Ru substituting for Al at the Σ5 (310)[001] symmetric tilt grain boundary in θ-CuAl2, substituting for Al 2.3 Å from the boundary plane, one solute atom per 0.91 nm² by r2SCAN (remark: not checked against measurements) → segregation energy from a substitutional site in bulk CuAl2 (negative if bound) -0.41 eV